Computed values

r2SCAN+rVV10 predicts that the reaction Si3H8(g) → SiH(SiH3)2* + H* (dissociative adsorption; SiH(SiH3)2 goes to the Ge atom and H to the Si atom) at the two atoms of one dimer (bare Si and bare Ge) on otherwise H-passivated Si(001)-2×1 surface (surface supercell of 2.36 nm²) has a d(Si–Ge) at the TS (bond formed) of 2.90 Å, a d(H–Si) at the TS (bond formed) of 1.60 Å, a TS bond length of the Si–H bond that is cleaved of 1.75 Å and a lower bound on ν‡ (imaginary mode, absolute value) of 103 cm-1.